[B1WC] LiHfRhPb in No. 216: computed smallest direct gap = 2.243 eV
[DFT-PBEsol] Ir5Cd in No. 123: lowest optical phonon at the zone centre (negative if imaginary) = 65.50 cm⁻¹
[mBEEF] MgLa2Y in No. 119: formation energy = 0.0 eV per atom
[r²SCAN+D3(BJ)] BeZn3SeTe2S in No. 25: mean electron effective mass = 0.21 electron masses
[DFT-r2SCAN] ZrRhNiCu in Pmmm: lowest optical phonon at the zone centre (negative if imaginary) = 149.2 cm⁻¹
[PBEsol+D3(BJ)] C5P4 in No. 161: hole mass (harmonic mean over directions) = 1.401 m_e
[rVV10] CoBa2I6 in No. 12: bulk modulus = 22 GPa
[DFT-r2SCAN] Cu2Ni4Sn3Sb3 in R32: formation energy = -0.2 eV per atom
[PET-OMat-S (machine-learned potential)] In3B2P4Sb in No. 160 (remark: without LO-TO splitting): highest zone-center phonon frequency = 728 cm⁻¹
[DFT-r2SCAN] L12 PdCu3 in No. 221 (remark: doubtful): mean Fermi velocity = 6.754 10⁵ m/s
[PET-OMat-S (machine-learned potential)] NaGeSb in No. 186, +2% (0001) biaxial strain: volume = 29 Å³ per atom
[mTASK] Mg2HfTiO6 in R3: hole mass (harmonic mean over directions) = 4.710 m_e
[r²SCAN+rVV10] SrRh2Sb2 in No. 154: density of states within about 0.4 eV of the Fermi level = 0.331 states/eV per atom
[PET-MAD-S 1.6 (machine-learned potential)] Ga2Se2Te in No. 109, -4.5% (110) biaxial strain: lowest optical phonon at the zone centre (negative if imaginary) = 48.26 cm⁻¹
[DFT-PBEsol] SrCaAu2Zn in No. 44: density of states within about 0.2 eV of the Fermi level = 0.452 states/eV per atom
[rVV10] MgAcSiBr in No. 166: lowest optical phonon at the zone centre (negative if imaginary) = 36.53 cm⁻¹
[SevenNet-0 (machine-learned potential)] ordered HgSe0.8Te0.2 in No. 160: volume = 32 Å³ per atom
[DFT-PBEsol] Co3Ni in Pm-3m, at 4.5 GPa: density of states within about 0.2 eV of the Fermi level = 1.070 states/eV per atom, mean Fermi velocity = 2.934 10⁵ m/s, spin polarisation near the Fermi level = -71.80 %, largest spin moment on one atom = 1.635 μB
[DFT-HSE06] CsSeO4 in P-1: lowest optical phonon at the zone centre (negative if imaginary) = 34.08 cm⁻¹
[DFT-PBEsol] KAlSe2 in C2: shear modulus (Hill average) = 5.27 GPa, Young's modulus (Hill average) = 14.13 GPa, highest zone-centre vibration of the computed cell = 441.6 cm⁻¹, Poisson's ratio (Hill average) = 0.340, longitudinal speed of sound in a polycrystal = 2.802 km/s, transverse speed of sound in a polycrystal = 1.378 km/s
[DFT-r2SCAN] SrCuSeF in No. 129, -2% strain applied along the [110] axis: lowest optical phonon at the zone centre (negative if imaginary) = 41.81 cm⁻¹
[DFT-r2SCAN] ordered NaBeAs0.25P0.75 in No. 107, at p = 3 GPa: static dielectric constant = 11
[DFT (LDA)] BaMgPt2In in No. 22: volume = 22 Å³ per atom
[OFR2] SrHg2Si2 in No. 139: density of states within about 0.2 eV of the Fermi level = 0.346 states/eV per atom